DFT results

DFT (PBE) gives hexagonal MoSi$_2$ a density of 6.22 g/cm³, an energy above competing phases of 27 meV/atom and a cohesive energy of 5.61 eV/atom. Measurements on it find a density of 6.32 g/cm³ (β, CrSi2 type). r2SCAN+U predicts that CoI$_6$ (P4$_2$/n) has a formation energy of -0.12 eV/atom.